LAK on r²SCAN geometries run on a-InGaZnO₄ at a low density of 5.24 g/cm³, In atom (neighbours O at 2.12, 2.12, 2.15, 2.16 and 2.23 Å; nearest metal Zn at 3.19 Å; 3.91 Å from the defect) at an O vacancy holding one H (charge 0; as H on metal; the missing O was bonded to 1 In and 2 Zn; nearest metals Zn at 1.8 Å, In at 1.9 Å, Zn at 2.1 Å, Zn at 2.5 Å and Zn at 3.2 Å) (remark: a learned potential made the glass; this form is never the stable one in HSE06) finished: site-projected s spin magnetisation (PAW sphere) = 0.002 electrons, p-electron spin moment of the atom within its PAW sphere = 0.001 electrons, local d spin magnetization in the PAW sphere = 0.000 electrons